{"compound": "calcium nickel boride Ca2Ni3B6", "space_group": "Cmmm", "method": "r²SCAN", "400–700 nm absorption cross section per volume of a sphere in water in the small-particle limit [μm²/μm³]": 20, "700–1350 nm absorption cross section per volume of a sphere in water in the small-particle limit [μm²/μm³]": 4.6}
{"compound": "zirconium nickel phosphide ZrNiP", "space_group": "P6_3/mmc", "method": "r²SCAN", "wavelength at the reflectance minimum [nm]": 450, "reflectivity at the dip [%]": 39}
{"compound": "Ag6TeSe2", "space_group": "C2/c", "method": "r²SCAN", "distance between the nearest silver and selenium atoms [Å]": 2.60, "distance between the nearest silver and tellurium atoms [Å]": 2.80}
{"compound": "strontium scandium plutonium oxide SrScPuO6", "space_group": "P-31c", "method": "r²SCAN+U", "unsigned on-site spin magnetic moment (Pu, w/ SOC) [μ_B]": 1.12, "net μ_spin (SOC) [μB per formula unit]": 0.96}